According to DFT-PBE, TiWMoC2 (R3m) has a lattice parameter along the a axis of 3.027 Å, a lattice constant c of 22.21 Å, a ρ of 9.942 g/cm^3 and an average nearest-neighbor distance ⟨dNN⟩ of 2.122 Å.

According to DFT-HSE06, a two-dimensional crystal of BN (under an in-plane biaxial strain of +1.5%) has a computed band gap Eg of 5.67 eV.

At the rev-vdW-DF2 level, SnGeBi2Te5 (No. 160) shows a volume of 33.1 Å3/atom.

According to DFT-PBEsol, Lu2ScAlO6 (No. 87) (at 6 gigapascals) has a volume of 10.5 Å3/atom.

At the MACE-MPA-0 (machine-learned potential) level, ZrSe2 (Pca21) shows a formation energy from the elements of -1.17 eV per atom.

According to DFT-PBE, Cu2ScGaO4 (No. 162) has a ρ of 5.205 g/cm^3, an average nearest-neighbor distance ⟨dNN⟩ of 1.909 Å, a lattice parameter along the a axis of 5.422 Å and a lattice constant c of 11.50 Å.

According to PET-OMAD-S (machine-learned potential), Ag3Cu3SnSb (No. 25) (remark: without LO-TO splitting) has a highest Γ-point phonon frequency of 190 cm^-1.

At the DFT-PBE level, K2NiF6 (No. 225) (remark: doubtful) shows a mh* (harmonic average over directions) of 8.143 mₑ.

At the DFT (LDA) level, SbNbAs2I2 (No. 187) (remark: doubtful: it includes the strain energy of another functional's geometry) shows a formation energy from the elements of -0.19 eV per atom.

According to DFT-PBE, ordered Ge0.5Si0.5O2 (No. 65) ((001) plane strained biaxially by +3%) has a computed band gap Eg of 2.77 eV.

At the DFT-PBEsol level, LaNi2Si3 (P6/mmm) (+2.4% biaxial strain in the (0001) plane, other dimensions held) shows an electronic density of states near the Fermi level (within about 0.2 eV) of 0.479 states/eV per atom, a strain energy of 15.28 meV per atom and a mean in-plane stress σ∥ (positive = tensile) of 6.649 GPa.

According to DFT (LDA), Mn2AuAl (No. 47) ((001) plane strained biaxially by +1.5%) has an electronic density of states near the Fermi level (within about 0.2 eV) of 0.913 states/eV per atom, an average electron speed at the Fermi level of 2.832 10⁵ m/s, a spin polarisation in the vicinity of the Fermi level of -39.20 % and a highest spin moment of any atom of 2.759 μB.

At the DFT-r2SCAN level, In2YAlN4 (I-4) (remark: doubtful) shows a mh* (harmonic average over directions) of 2.127 mₑ.

At the DFT-PBEsol level, K2LaAlTe4 (C2/m) (remark: without LO-TO splitting) shows a highest Γ-point phonon frequency of 244 cm^-1.

At the r2SCAN+rVV10 level, CdHgSSe (No. 25) shows a Hill shear modulus of 13.65 GPa, an E_VRH of 37.95 GPa, a polycrystalline Poisson's ratio ν (Hill average) of 0.391, a polycrystalline longitudinal elastic wave velocity vl of 3.421 km/s and a polycrystalline shear wave velocity of 1.450 km/s.

According to PET-MAD-S 1.6 (machine-learned potential), NaPbSi (P63/mmc) has a formation energy from the elements of 0.14 eV per atom.